Calculated properties

Calculations on SnSi₅C₆ (P3m1) with PBE+rVV10L (remark: doubtful: it includes the strain energy of another functional's geometry) yield an E_form of 0.00 eV per atom.
With PET-MAD-S 1.6 (machine-learned potential), we obtain for TaNbC₂ (R3̄m) an E_form of -0.72 eV per atom.
With PBE+D3(BJ), we obtain for LiBaGaF6 (P-31c) (remark: doubtful: it includes the strain energy of another functional's geometry) an E_form of -3.18 eV per atom.
With DFT (PBE), we obtain for LaSc₂N₃ (P3̄m1) an E_form of -1.56 eV per atom.
Calculations on Hf₂WTiO₈ (Cmmm) with DFT (PBEsol) (remark: doubtful: it includes the strain energy of another functional's geometry) yield an E_form of -3.04 eV per atom.
Calculations on LaInSc₂O₆ (R32) with DFT (PBEsol) yield an E_form of -3.04 eV per atom.
With SevenNet-0+D3(BJ) (machine-learned potential), we obtain for TiSi3O8 (C2) an E_form of -2.86 eV per atom.
With r2SCAN meta-GGA, we obtain for TiTaC (R3m) an E_form of -0.68 eV per atom.
With r2SCAN meta-GGA, we obtain for InGaP₂ (P4̄m2) an E_form of -0.42 eV per atom.
Calculations on ZrTa2N3 (I4/mmm) with optB88-vdW (remark: doubtful: it includes the strain energy of another functional's geometry) yield an E_form of -1.34 eV per atom.
Calculations on Sr₂ZrHfO₆ (P4mm) with SevenNet-l3i5 (machine-learned potential) yield an E_form of -3.28 eV per atom.
Calculations on GeH4 (Cmcm) with DFT-LDA yield an E_form of 0.14 eV per atom.
With DFT (PBE), we obtain for L12 Pt₃Zn (Pm3̄m) an E_form of -0.32 eV per atom.
With revPBE, we obtain for cubic niobium nitride an E_form of -1.03 eV per atom. Experimentally, NbN (phase not stated) has a formation enthalpy of -235.1 kJ/mol (298 K).
With DFT (PBE), we obtain for PbSn₄S₅ (I4/mmm) an E_form of -0.44 eV per atom.
With rev-vdW-DF2, we obtain for Sn₆S₅Se (Amm2) an E_form of -0.57 eV per atom.